Relaxed structures from a DFT study of a neutral Te atom on Si's site in Cl-covered Si(110)

They can include metastable forms and reference structures, such as a clean host or a free molecule. Learned potentials proposed many of the starting structures, and made any amorphous part.

A slab (Cl12H12Si107Te), relaxed in r2SCAN+rVV10 with the first 24 atoms held:
132
Lattice="11.5311 0 0 0 10.8716 0 0 0 30" pbc="T T F"
H 0 0.499 6
H 3.844 0.499 6
H 7.687 0.499 6
H 1.922 3.578 6
H 5.766 3.578 6
H 9.609 3.578 6
H 0 5.934 6
H 3.844 5.934 6
H 7.687 5.934 6
H 1.922 9.014 6
H 5.766 9.014 6
H 9.609 9.014 6
Si 0 1.359 7.217
Si 3.844 1.359 7.217
Si 7.687 1.359 7.217
Si 1.922 2.718 7.217
Si 5.766 2.718 7.217
Si 9.609 2.718 7.217
Si 0 6.795 7.217
Si 3.844 6.795 7.217
Si 7.687 6.795 7.217
Si 1.922 8.154 7.217
Si 5.766 8.154 7.217
Si 9.609 8.154 7.217
Si 0 -0.001 9.13
Si 1.922 4.077 9.133
Si 5.766 4.08 9.126
Si 9.609 4.077 9.133
Si 0 5.435 9.129
Si 3.843 5.436 9.13
Si 7.688 5.436 9.13
Si 1.921 9.513 9.133
Si 5.766 9.512 9.133
Si 9.61 9.513 9.133
Si 3.843 10.869 9.128
Si 7.688 10.869 9.128
Si 0 1.359 11.048
Si 3.844 1.358 11.044
Si 7.688 1.358 11.044
Si 5.766 2.716 11.038
Si 0 6.794 11.046
Si 3.842 6.797 11.048
Si 7.689 6.797 11.048
Si 1.922 2.717 11.054
Si 9.609 2.717 11.054
Si 1.921 8.155 11.055
Si 5.766 8.154 11.056
Si 9.611 8.155 11.055
Si 0 0.003 12.97
Si 3.842 0.001 12.965
Si 7.689 0.001 12.965
Si 1.922 4.074 12.98
Si 5.766 4.078 12.953
Si 9.609 4.074 12.98
Si 0 5.433 12.963
Si 3.842 5.435 12.965
Si 7.689 5.435 12.965
Si 1.92 9.513 12.981
Si 5.766 9.513 12.981
Si 9.611 9.513 12.981
Si 0 1.359 14.892
Si 3.843 1.363 14.881
Si 7.688 1.363 14.881
Si 1.919 2.722 14.912
Si 5.765 2.722 14.868
Si 9.611 2.722 14.912
Si 0 6.79 14.879
Si 3.84 6.794 14.886
Si 7.691 6.794 14.885
Si 5.766 8.149 14.905
Si 1.919 8.151 14.906
Si 9.613 8.151 14.906
Si 1.918 4.08 16.846
Si 5.766 4.084 16.778
Si 9.614 4.08 16.846
Si 3.841 5.439 16.804
Si 7.69 5.439 16.804
Si 0 5.451 16.807
Si 1.922 9.505 16.839
Si 5.766 9.507 16.834
Si 9.61 9.505 16.839
Si 0 10.866 16.807
Si 3.84 10.86 16.787
Si 7.692 10.86 16.787
Si 0 1.35 18.723
Si 3.847 1.359 18.682
Si 7.685 1.359 18.683
Si 5.766 2.703 18.663
Si 0 6.834 18.71
Si 3.845 6.794 18.727
Si 7.686 6.794 18.727
Si 1.922 2.705 18.774
Si 9.61 2.705 18.774
Si 5.766 8.148 18.771
Si 1.939 8.171 18.794
Si 9.592 8.171 18.793
Si 3.889 0.022 20.602
Si 7.643 0.023 20.603
Si 5.766 3.971 20.603
Si 0 5.416 20.56
Si 3.886 5.373 20.588
Si 7.645 5.373 20.588
Si 0 10.84 20.617
Si 1.927 4.097 20.689
Si 9.605 4.097 20.689
Si 1.955 9.543 20.742
Si 5.766 9.51 20.709
Si 9.577 9.543 20.742
Si 0 6.786 22.417
Si 0 1.359 22.47
Si 3.823 1.384 22.489
Si 7.708 1.385 22.491
Si 3.87 6.744 22.471
Si 7.661 6.744 22.47
Si 1.908 2.687 22.582
Si 9.623 2.687 22.583
Si 1.941 8.049 22.587
Si 9.591 8.049 22.586
Si 5.766 8.077 22.586
Te 5.765 2.983 23.136
Cl 3.7 0.172 24.111
Cl 7.831 0.174 24.113
Cl 0 5.651 24.122
Cl 0.001 0.267 24.199
Cl 3.934 5.684 24.236
Cl 7.599 5.682 24.234
Cl 1.958 3.198 24.572
Cl 9.576 3.198 24.574
Cl 1.89 8.534 24.589
Cl 9.641 8.536 24.588
Cl 5.767 8.665 24.556
Cl 5.763 2.368 25.629

A slab (Cl12H12Si107Te), relaxed in r2SCAN+rVV10 with the first 24 atoms held:
132
Lattice="11.5311 0 0 0 10.8716 0 0 0 30" pbc="T T F"
H 0 0.499 6
H 3.844 0.499 6
H 7.687 0.499 6
H 1.922 3.578 6
H 5.766 3.578 6
H 9.609 3.578 6
H 0 5.934 6
H 3.844 5.934 6
H 7.687 5.934 6
H 1.922 9.014 6
H 5.766 9.014 6
H 9.609 9.014 6
Si 0 1.359 7.217
Si 3.844 1.359 7.217
Si 7.687 1.359 7.217
Si 1.922 2.718 7.217
Si 5.766 2.718 7.217
Si 9.609 2.718 7.217
Si 0 6.795 7.217
Si 3.844 6.795 7.217
Si 7.687 6.795 7.217
Si 1.922 8.154 7.217
Si 5.766 8.154 7.217
Si 9.609 8.154 7.217
Si 0 0.001 9.133
Si 1.923 4.078 9.129
Si 5.766 4.081 9.121
Si 9.608 4.078 9.129
Si 0 5.435 9.131
Si 3.844 5.438 9.136
Si 7.688 5.438 9.136
Si 1.921 9.515 9.127
Si 5.766 9.513 9.131
Si 9.61 9.515 9.127
Si 3.844 10.869 9.13
Si 7.687 10.869 9.13
Si 3.845 1.357 11.05
Si 7.686 1.357 11.05
Si 1.925 2.715 11.044
Si 5.766 2.717 11.027
Si 9.606 2.715 11.044
Si 0 6.796 11.049
Si 1.92 8.156 11.044
Si 9.611 8.156 11.044
Si 0 1.36 11.057
Si 3.844 6.801 11.06
Si 7.688 6.802 11.06
Si 5.766 8.159 11.054
Si 5.766 4.082 12.934
Si 0 0.005 12.986
Si 3.841 0.004 12.979
Si 7.69 0.004 12.979
Si 1.928 4.08 12.957
Si 9.603 4.08 12.957
Si 0 5.424 12.963
Si 3.846 5.443 12.985
Si 7.685 5.443 12.985
Si 1.921 9.513 12.963
Si 5.766 9.517 12.977
Si 9.61 9.513 12.963
Si 5.766 2.724 14.844
Si 0 1.385 14.902
Si 3.844 1.371 14.898
Si 7.688 1.371 14.898
Si 1.926 2.731 14.877
Si 9.605 2.731 14.877
Si 0 6.778 14.881
Si 3.847 6.799 14.922
Si 7.684 6.799 14.922
Si 1.91 8.137 14.867
Si 9.622 8.137 14.867
Si 5.766 8.16 14.904
Si 5.766 4.095 16.735
Si 0 0.038 16.83
Si 1.922 4.101 16.79
Si 9.609 4.102 16.79
Si 0 5.459 16.836
Si 1.894 9.521 16.756
Si 5.766 9.535 16.813
Si 9.638 9.521 16.756
Si 3.817 10.863 16.809
Si 7.714 10.863 16.809
Si 3.848 5.457 16.872
Si 7.683 5.457 16.872
Si 5.766 2.396 18.309
Si 3.782 1.33 18.731
Si 7.749 1.33 18.732
Si 1.918 2.754 18.703
Si 9.614 2.754 18.703
Si 1.897 8.215 18.696
Si 5.766 8.177 18.733
Si 9.634 8.214 18.696
Si 0 1.401 18.774
Si 0 6.841 18.759
Si 3.812 6.874 18.779
Si 7.719 6.873 18.779
Te 5.765 4.268 20.329
Si 1.88 4.16 20.573
Si 9.651 4.16 20.573
Si 1.909 9.583 20.592
Si 5.766 9.57 20.62
Si 9.622 9.583 20.592
Si 3.84 0.023 20.69
Si 7.691 0.023 20.69
Si 0 0.059 20.726
Si 0 5.515 20.707
Si 3.59 5.682 20.8
Si 7.942 5.682 20.8
Si 1.904 2.806 22.434
Si 5.766 2.773 22.406
Si 9.628 2.806 22.434
Si 3.818 1.516 22.507
Si 7.714 1.516 22.507
Si 5.766 8.239 22.529
Si 1.895 8.267 22.5
Si 9.636 8.267 22.5
Si 0.001 1.5 22.608
Si 0 6.929 22.612
Si 3.813 7.003 22.712
Si 7.719 7.003 22.712
Cl 5.766 4.057 23.985
Cl 1.974 3.921 24.148
Cl 9.557 3.921 24.148
Cl 1.837 9.432 24.19
Cl 9.696 9.432 24.19
Cl 5.766 9.324 24.267
Cl 3.916 1.027 24.508
Cl 7.616 1.027 24.508
Cl 0.001 1.094 24.632
Cl 0 6.394 24.605
Cl 3.795 6.461 24.697
Cl 7.737 6.461 24.697

A slab (Cl12H12Si107Te), relaxed in r2SCAN+rVV10 with the first 24 atoms held:
132
Lattice="11.5311 0 0 0 10.8716 0 0 0 30" pbc="T T F"
H 0 0.499 6
H 3.844 0.499 6
H 7.687 0.499 6
H 1.922 3.578 6
H 5.766 3.578 6
H 9.609 3.578 6
H 0 5.934 6
H 3.844 5.934 6
H 7.687 5.934 6
H 1.922 9.014 6
H 5.766 9.014 6
H 9.609 9.014 6
Si 0 1.359 7.217
Si 3.844 1.359 7.217
Si 7.687 1.359 7.217
Si 1.922 2.718 7.217
Si 5.766 2.718 7.217
Si 9.609 2.718 7.217
Si 0 6.795 7.217
Si 3.844 6.795 7.217
Si 7.687 6.795 7.217
Si 1.922 8.154 7.217
Si 5.766 8.154 7.217
Si 9.609 8.154 7.217
Si 0 0 9.13
Si 1.922 4.077 9.134
Si 5.766 4.082 9.118
Si 9.609 4.077 9.134
Si 0 5.435 9.13
Si 3.842 5.437 9.13
Si 7.689 5.437 9.13
Si 1.92 9.512 9.133
Si 5.766 9.512 9.135
Si 9.611 9.512 9.133
Si 3.842 10.868 9.129
Si 7.689 10.868 9.129
Si 0 1.36 11.049
Si 3.843 1.357 11.045
Si 7.688 1.357 11.045
Si 5.766 2.714 11.022
Si 0 6.793 11.049
Si 3.841 6.798 11.049
Si 7.69 6.798 11.049
Si 1.923 2.717 11.055
Si 9.608 2.717 11.055
Si 1.919 8.155 11.057
Si 5.766 8.155 11.06
Si 9.612 8.155 11.057
Si 5.766 4.077 12.926
Si 0 0.006 12.972
Si 3.841 0.001 12.97
Si 7.69 0.001 12.97
Si 1.921 4.072 12.983
Si 9.61 4.072 12.983
Si 0 5.43 12.966
Si 3.842 5.434 12.964
Si 7.689 5.434 12.964
Si 1.918 9.515 12.983
Si 5.766 9.515 12.987
Si 9.613 9.515 12.983
Si 5.766 2.716 14.829
Si 0 1.353 14.9
Si 3.841 1.359 14.89
Si 7.691 1.359 14.89
Si 1.918 2.72 14.918
Si 9.613 2.72 14.918
Si 0 6.788 14.883
Si 3.837 6.801 14.881
Si 7.694 6.801 14.881
Si 1.914 8.153 14.909
Si 5.766 8.152 14.915
Si 9.617 8.153 14.909
Si 5.766 4.115 16.698
Si 3.831 5.443 16.794
Si 7.7 5.443 16.794
Si 0 5.457 16.818
Si 5.766 9.506 16.849
Si 0 10.862 16.819
Si 3.835 10.855 16.802
Si 7.696 10.855 16.802
Si 1.912 4.079 16.852
Si 9.619 4.079 16.852
Si 1.92 9.496 16.851
Si 9.611 9.496 16.851
Si 5.766 2.663 18.487
Si 0 1.346 18.735
Si 3.842 1.342 18.708
Si 7.689 1.342 18.708
Si 0 6.831 18.731
Si 3.856 6.806 18.713
Si 7.676 6.806 18.713
Si 1.924 2.704 18.777
Si 9.607 2.704 18.777
Si 1.937 8.178 18.825
Si 5.766 8.173 18.808
Si 9.594 8.178 18.825
Si 0 5.415 20.583
Si 3.748 5.451 20.617
Si 7.783 5.451 20.617
Si 0 10.838 20.63
Si 3.896 0.088 20.7
Si 7.635 0.088 20.7
Si 1.892 4.042 20.733
Si 9.639 4.042 20.733
Si 5.766 9.55 20.74
Te 5.766 3.834 20.809
Si 1.976 9.575 20.762
Si 9.555 9.575 20.762
Si 0 6.798 22.435
Si 0 1.358 22.483
Si 3.862 6.766 22.532
Si 7.669 6.766 22.532
Si 4.009 1.488 22.597
Si 7.522 1.488 22.597
Si 1.962 2.612 22.622
Si 9.569 2.612 22.622
Si 1.931 8.079 22.608
Si 5.766 8.091 22.607
Si 9.6 8.079 22.608
Si 5.766 2.931 23.445
Cl 3.697 0.144 24.132
Cl 7.834 0.144 24.132
Cl 0 5.657 24.131
Cl 0 0.223 24.188
Cl 3.9 5.665 24.258
Cl 7.631 5.665 24.259
Cl 1.909 3.182 24.603
Cl 9.622 3.182 24.603
Cl 1.883 8.525 24.619
Cl 9.648 8.525 24.619
Cl 5.766 8.632 24.589
Cl 5.766 2.578 25.51

A slab (Cl12H12Si107Te), relaxed in r2SCAN+rVV10 with the first 24 atoms held:
132
Lattice="11.5311 0 0 0 10.8716 0 0 0 30" pbc="T T F"
H 0 0.499 6
H 3.844 0.499 6
H 7.687 0.499 6
H 1.922 3.578 6
H 5.766 3.578 6
H 9.609 3.578 6
H 0 5.934 6
H 3.844 5.934 6
H 7.687 5.934 6
H 1.922 9.014 6
H 5.766 9.014 6
H 9.609 9.014 6
Si 0 1.359 7.217
Si 3.844 1.359 7.217
Si 7.687 1.359 7.217
Si 1.922 2.718 7.217
Si 5.766 2.718 7.217
Si 9.609 2.718 7.217
Si 0 6.795 7.217
Si 3.844 6.795 7.217
Si 7.687 6.795 7.217
Si 1.922 8.154 7.217
Si 5.766 8.154 7.217
Si 9.609 8.154 7.217
Si 0 0 9.132
Si 1.923 4.079 9.133
Si 5.766 4.084 9.112
Si 9.608 4.079 9.133
Si 0 5.435 9.131
Si 3.843 5.438 9.13
Si 7.688 5.438 9.13
Si 1.92 9.511 9.134
Si 5.766 9.511 9.135
Si 9.611 9.511 9.134
Si 3.842 10.867 9.129
Si 7.689 10.867 9.129
Si 0 1.368 11.047
Si 3.844 1.359 11.042
Si 7.687 1.359 11.042
Si 5.765 2.717 11.012
Si 1.925 2.72 11.056
Si 9.606 2.72 11.056
Si 0 6.791 11.053
Si 3.841 6.794 11.054
Si 7.69 6.794 11.054
Si 1.919 8.153 11.059
Si 5.766 8.153 11.061
Si 9.612 8.153 11.059
Si 5.765 4.071 12.927
Si 0 0.016 12.967
Si 3.839 0 12.964
Si 7.692 0 12.964
Si 1.923 4.075 12.983
Si 9.608 4.075 12.983
Si 0 5.43 12.972
Si 3.845 5.434 12.975
Si 7.686 5.434 12.975
Si 1.912 9.521 12.977
Si 5.766 9.516 12.988
Si 9.619 9.521 12.977
Si 5.766 2.696 14.814
Si 0 1.357 14.902
Si 3.836 1.355 14.884
Si 7.695 1.355 14.884
Si 1.919 2.723 14.919
Si 9.612 2.723 14.919
Si 0 6.789 14.889
Si 3.834 6.813 14.885
Si 7.697 6.812 14.886
Si 1.907 8.164 14.904
Si 5.766 8.158 14.916
Si 9.624 8.164 14.904
Si 5.766 4.239 16.516
Si 0 0 16.826
Si 0 5.451 16.826
Si 3.819 5.473 16.801
Si 7.713 5.474 16.801
Si 3.84 10.847 16.788
Si 7.691 10.847 16.788
Si 1.921 4.085 16.853
Si 9.61 4.085 16.854
Si 1.915 9.497 16.858
Si 5.766 9.5 16.856
Si 9.616 9.497 16.859
Si 3.681 1.233 18.736
Si 7.85 1.233 18.736
Si 0 1.363 18.743
Si 0 6.815 18.743
Si 1.902 2.75 18.803
Te 5.766 2.81 18.836
Si 9.629 2.75 18.803
Si 3.855 6.784 18.756
Si 7.676 6.784 18.757
Si 1.936 8.155 18.817
Si 5.766 8.151 18.8
Si 9.595 8.155 18.817
Si 0 5.436 20.631
Si 0 10.854 20.637
Si 1.924 4.106 20.744
Si 9.607 4.106 20.744
Si 3.829 5.456 20.69
Si 7.702 5.456 20.691
Si 5.766 9.521 20.735
Si 3.851 10.853 20.687
Si 7.68 10.853 20.687
Si 1.923 9.52 20.769
Si 9.609 9.52 20.769
Si 5.765 4.308 21.219
Si 0 1.377 22.488
Si 3.858 1.4 22.531
Si 7.673 1.4 22.532
Si 0 6.8 22.508
Si 3.83 6.836 22.546
Si 7.701 6.836 22.546
Si 1.921 2.67 22.61
Si 9.61 2.67 22.611
Si 5.766 8.109 22.622
Si 1.904 8.11 22.677
Si 9.627 8.11 22.677
Si 5.766 2.697 22.85
Cl 0 0.313 24.234
Cl 3.744 0.27 24.238
Cl 7.787 0.27 24.238
Cl 0 5.705 24.235
Cl 3.879 5.74 24.278
Cl 7.652 5.74 24.278
Cl 1.928 3.224 24.592
Cl 9.604 3.224 24.592
Cl 5.765 8.705 24.592
Cl 1.854 8.633 24.667
Cl 9.677 8.633 24.668
Cl 5.765 3.082 24.876

A slab (Cl12H12Si107Te), relaxed in r2SCAN+rVV10 with the first 24 atoms held:
132
Lattice="11.5311 0 0 0 10.8716 0 0 0 30" pbc="T T F"
H 0 0.499 6
H 3.844 0.499 6
H 7.687 0.499 6
H 1.922 3.578 6
H 5.766 3.578 6
H 9.609 3.578 6
H 0 5.934 6
H 3.844 5.934 6
H 7.687 5.934 6
H 1.922 9.014 6
H 5.766 9.014 6
H 9.609 9.014 6
Si 0 1.359 7.217
Si 3.844 1.359 7.217
Si 7.687 1.359 7.217
Si 1.922 2.718 7.217
Si 5.766 2.718 7.217
Si 9.609 2.718 7.217
Si 0 6.795 7.217
Si 3.844 6.795 7.217
Si 7.687 6.795 7.217
Si 1.922 8.154 7.217
Si 5.766 8.154 7.217
Si 9.609 8.154 7.217
Si 0 0 9.13
Si 1.923 4.077 9.132
Si 5.766 4.082 9.115
Si 9.608 4.077 9.133
Si 0 5.43 9.127
Si 3.843 5.435 9.127
Si 7.688 5.435 9.127
Si 1.92 9.512 9.135
Si 5.766 9.513 9.135
Si 9.611 9.512 9.135
Si 3.842 10.87 9.132
Si 7.689 10.87 9.132
Si 0 1.366 11.045
Si 5.766 2.716 11.026
Si 0 6.781 11.047
Si 3.84 6.796 11.045
Si 7.691 6.796 11.045
Si 3.842 1.359 11.051
Si 7.689 1.359 11.051
Si 1.923 2.719 11.054
Si 9.608 2.719 11.054
Si 1.913 8.146 11.053
Si 9.618 8.146 11.053
Si 5.766 8.15 11.059
Si 5.766 4.093 12.922
Si 0 0.011 12.962
Si 1.919 4.067 12.987
Si 9.613 4.067 12.987
Si 0 5.432 12.976
Si 3.835 5.435 12.961
Si 7.696 5.435 12.961
Si 1.904 9.507 12.973
Si 5.766 9.51 12.983
Si 9.628 9.507 12.973
Si 3.834 10.853 12.96
Si 7.698 10.853 12.96
Si 5.766 2.545 14.643
Si 0 1.344 14.9
Si 3.81 1.313 14.889
Si 7.721 1.313 14.889
Si 1.92 2.706 14.917
Si 9.611 2.706 14.917
Si 0 6.783 14.9
Si 3.833 6.825 14.853
Si 7.698 6.825 14.853
Si 1.907 8.163 14.912
Si 5.766 8.159 14.913
Si 9.625 8.163 14.912
Si 0 5.426 16.824
Si 3.643 5.589 16.804
Si 7.888 5.589 16.804
Si 0 10.857 16.821
Si 3.844 10.862 16.831
Si 7.688 10.862 16.831
Si 1.898 4.038 16.861
Te 5.766 4.018 16.896
Si 9.633 4.038 16.861
Si 1.924 9.495 16.867
Si 5.766 9.501 16.857
Si 9.608 9.495 16.867
Si 0 1.336 18.739
Si 0 6.777 18.743
Si 3.808 1.298 18.778
Si 7.724 1.298 18.778
Si 1.921 2.689 18.805
Si 9.611 2.689 18.804
Si 3.839 6.811 18.772
Si 7.693 6.811 18.772
Si 1.909 8.145 18.819
Si 5.766 8.147 18.799
Si 9.623 8.145 18.819
Si 5.766 2.453 19.203
Si 0 5.39 20.626
Si 3.84 5.389 20.628
Si 7.692 5.39 20.628
Si 0 10.834 20.633
Si 1.919 4.059 20.734
Si 9.613 4.059 20.734
Si 5.766 9.509 20.731
Si 3.823 10.808 20.66
Si 7.708 10.808 20.66
Si 1.901 9.484 20.772
Si 9.631 9.484 20.772
Si 5.766 4.082 20.851
Si 0 1.347 22.487
Si 3.851 1.343 22.504
Si 7.681 1.343 22.504
Si 0 6.742 22.511
Si 3.841 6.772 22.487
Si 7.691 6.772 22.488
Si 1.926 2.629 22.614
Si 9.606 2.629 22.614
Si 1.908 8.043 22.638
Si 9.624 8.044 22.638
Si 5.766 8.061 22.591
Si 5.766 2.645 22.712
Cl 0 0.238 24.207
Cl 3.803 0.246 24.233
Cl 7.728 0.245 24.233
Cl 0 5.663 24.247
Cl 3.888 5.659 24.205
Cl 7.643 5.659 24.205
Cl 1.928 3.172 24.599
Cl 9.603 3.172 24.599
Cl 1.917 8.578 24.625
Cl 5.766 8.621 24.571
Cl 9.615 8.578 24.625
Cl 5.766 3.1 24.726

A slab (Cl12H12Si107Te), relaxed in r2SCAN+rVV10 with the first 24 atoms held:
132
Lattice="11.5311 0 0 0 10.8716 0 0 0 30" pbc="T T F"
H 0 0.499 6
H 3.844 0.499 6
H 7.687 0.499 6
H 1.922 3.578 6
H 5.766 3.578 6
H 9.609 3.578 6
H 0 5.934 6
H 3.844 5.934 6
H 7.687 5.934 6
H 1.922 9.014 6
H 5.766 9.014 6
H 9.609 9.014 6
Si 0 1.359 7.217
Si 3.844 1.359 7.217
Si 7.687 1.359 7.217
Si 1.922 2.718 7.217
Si 5.766 2.718 7.217
Si 9.609 2.718 7.217
Si 0 6.795 7.217
Si 3.844 6.795 7.217
Si 7.687 6.795 7.217
Si 1.922 8.154 7.217
Si 5.766 8.154 7.217
Si 9.609 8.154 7.217
Si 0 0.011 9.129
Si 1.917 4.071 9.138
Si 5.766 4.097 9.103
Si 9.614 4.071 9.138
Si 0 5.435 9.134
Si 3.835 5.436 9.13
Si 7.696 5.436 9.13
Si 1.905 9.512 9.128
Si 5.765 9.514 9.135
Si 9.626 9.512 9.128
Si 3.834 10.857 9.122
Si 7.697 10.857 9.122
Si 5.766 2.547 10.832
Si 3.832 6.831 11.019
Si 7.699 6.831 11.019
Si 0 1.347 11.064
Si 3.807 1.315 11.053
Si 7.724 1.315 11.053
Si 1.918 2.71 11.064
Si 9.613 2.71 11.064
Si 0 6.781 11.061
Si 1.903 8.163 11.057
Si 5.766 8.163 11.061
Si 9.628 8.163 11.057
Si 1.895 4.041 13.004
Si 9.636 4.041 13.004
Te 5.766 4.051 13.035
Si 0 5.428 12.992
Si 3.615 5.613 12.981
Si 7.916 5.613 12.981
Si 1.918 9.492 13.005
Si 5.766 9.503 13.002
Si 9.613 9.492 13.005
Si 0 10.864 12.991
Si 3.836 10.857 12.991
Si 7.695 10.857 12.991
Si 0 1.338 14.921
Si 3.799 1.294 14.939
Si 7.732 1.294 14.939
Si 1.919 2.698 14.94
Si 9.612 2.698 14.94
Si 0 6.772 14.923
Si 5.766 8.151 14.94
Si 3.834 6.818 14.955
Si 7.697 6.818 14.955
Si 1.904 8.151 14.95
Si 9.627 8.151 14.95
Si 5.766 2.466 15.271
Si 0 5.416 16.841
Si 3.84 5.42 16.842
Si 7.691 5.42 16.842
Si 0 10.865 16.85
Si 1.92 4.055 16.873
Si 5.766 4.072 16.943
Si 9.611 4.055 16.873
Si 1.9 9.484 16.899
Si 5.766 9.499 16.873
Si 9.631 9.484 16.899
Si 3.826 10.833 16.858
Si 7.705 10.833 16.858
Si 3.843 1.347 18.752
Si 7.688 1.347 18.752
Si 0 1.355 18.754
Si 1.924 2.698 18.81
Si 5.765 2.696 18.85
Si 9.607 2.698 18.81
Si 0 6.762 18.765
Si 3.842 6.78 18.753
Si 7.689 6.78 18.753
Si 1.912 8.118 18.821
Si 5.766 8.128 18.797
Si 9.619 8.118 18.821
Si 0 5.385 20.648
Si 3.845 5.396 20.639
Si 7.686 5.395 20.639
Si 0 10.832 20.633
Si 3.844 10.834 20.637
Si 7.688 10.835 20.637
Si 1.926 4.066 20.735
Si 9.606 4.066 20.735
Si 1.922 9.504 20.737
Si 5.766 9.505 20.723
Si 9.609 9.504 20.737
Si 5.766 4.07 20.777
Si 0 1.344 22.492
Si 3.847 1.343 22.503
Si 7.684 1.344 22.503
Si 0 6.779 22.5
Si 3.844 6.785 22.492
Si 7.687 6.785 22.492
Si 1.924 2.633 22.604
Si 5.765 2.641 22.644
Si 9.607 2.633 22.605
Si 1.921 8.073 22.611
Si 5.766 8.078 22.596
Si 9.61 8.073 22.611
Cl 0 0.288 24.245
Cl 3.86 5.722 24.24
Cl 7.671 5.722 24.24
Cl 3.831 0.288 24.255
Cl 7.701 0.288 24.255
Cl 0 5.736 24.26
Cl 1.92 3.208 24.579
Cl 5.765 3.179 24.629
Cl 9.612 3.208 24.579
Cl 1.921 8.634 24.59
Cl 5.766 8.647 24.572
Cl 9.61 8.634 24.59

A slab (Cl11H12Si107Te), relaxed in r2SCAN+rVV10 with the first 24 atoms held:
131
Lattice="11.5311 0 0 0 10.8716 0 0 0 30" pbc="T T F"
H 0 0.499 6
H 3.844 0.499 6
H 7.687 0.499 6
H 1.922 3.578 6
H 5.766 3.578 6
H 9.609 3.578 6
H 0 5.934 6
H 3.844 5.934 6
H 7.687 5.934 6
H 1.922 9.014 6
H 5.766 9.014 6
H 9.609 9.014 6
Si 0 1.359 7.217
Si 3.844 1.359 7.217
Si 7.687 1.359 7.217
Si 1.922 2.718 7.217
Si 5.766 2.718 7.217
Si 9.609 2.718 7.217
Si 0 6.795 7.217
Si 3.844 6.795 7.217
Si 7.687 6.795 7.217
Si 1.922 8.154 7.217
Si 5.766 8.154 7.217
Si 9.609 8.154 7.217
Si -0.001 0 9.129
Si 1.921 4.078 9.131
Si 5.764 4.079 9.127
Si 9.608 4.078 9.131
Si -0.001 5.435 9.131
Si 3.843 5.435 9.128
Si 7.687 5.435 9.128
Si 1.92 9.514 9.131
Si 5.764 9.514 9.131
Si 9.609 9.514 9.13
Si 3.842 10.87 9.13
Si 7.687 10.871 9.13
Si 3.84 1.361 11.048
Si 7.685 1.361 11.048
Si 11.528 1.362 11.045
Si 5.763 2.717 11.043
Si 3.84 6.8 11.043
Si 7.685 6.8 11.043
Si 11.528 6.797 11.049
Si 1.919 2.719 11.051
Si 9.606 2.719 11.051
Si 1.918 8.156 11.052
Si 5.763 8.157 11.051
Si 9.607 8.156 11.051
Si 3.835 0.004 12.97
Si 7.683 0.005 12.97
Si 11.524 0.005 12.965
Si 1.914 4.082 12.969
Si 5.758 4.084 12.957
Si 9.601 4.083 12.97
Si 3.835 5.441 12.961
Si 7.681 5.441 12.96
Si 11.524 5.439 12.969
Si 1.913 9.517 12.971
Si 5.759 9.519 12.973
Si 9.602 9.517 12.972
Si 3.828 1.373 14.883
Si 7.676 1.374 14.884
Si 11.517 1.376 14.877
Si 1.908 2.73 14.895
Si 5.751 2.726 14.876
Si 9.599 2.731 14.896
Si 3.829 6.807 14.873
Si 7.675 6.807 14.873
Si 11.517 6.802 14.888
Si 1.906 8.16 14.896
Si 5.752 8.162 14.897
Si 9.599 8.159 14.895
Si 3.816 0.011 16.8
Si 7.671 0.01 16.801
Si 11.508 0.02 16.792
Si 1.895 4.093 16.82
Si 5.742 4.102 16.778
Si 9.593 4.093 16.821
Si 3.819 5.454 16.79
Si 7.67 5.452 16.789
Si 11.511 5.459 16.819
Si 1.891 9.53 16.814
Si 5.742 9.534 16.815
Si 9.593 9.528 16.812
Si 3.794 1.383 18.709
Si 7.668 1.381 18.708
Si 11.497 1.374 18.708
Si 5.735 2.692 18.658
Si 3.802 6.844 18.685
Si 7.66 6.841 18.681
Si 11.499 6.842 18.726
Si 5.734 8.179 18.74
Si 1.877 2.737 18.751
Si 9.585 2.736 18.752
Si 1.889 8.197 18.756
Si 9.576 8.193 18.753
Si 5.72 4.171 20.455
Si 3.824 0.025 20.623
Si 7.627 0.024 20.619
Si 3.782 5.462 20.567
Si 7.662 5.459 20.561
Si 11.488 5.478 20.635
Si 11.489 10.866 20.604
Si 1.867 4.127 20.655
Si 9.577 4.128 20.657
Si 5.724 9.547 20.669
Si 1.899 9.555 20.694
Si 9.547 9.553 20.69
Si 3.743 1.422 22.48
Si 7.695 1.421 22.475
Si 11.484 1.386 22.453
Si 1.84 2.734 22.546
Si 9.599 2.732 22.547
Si 3.82 6.802 22.457
Si 7.618 6.801 22.451
Si 11.484 6.862 22.512
Si 5.72 8.125 22.531
Si 1.906 8.118 22.563
Si 9.532 8.118 22.558
Te 5.709 3.063 22.761
Cl 11.485 0.386 24.241
Cl 3.903 5.763 24.239
Cl 7.528 5.753 24.228
Cl 3.883 0.554 24.323
Cl 7.547 0.556 24.32
Cl 11.479 5.947 24.348
Cl 9.603 3.348 24.511
Cl 1.826 3.353 24.509
Cl 1.998 8.792 24.508
Cl 5.719 8.784 24.481
Cl 9.431 8.794 24.501
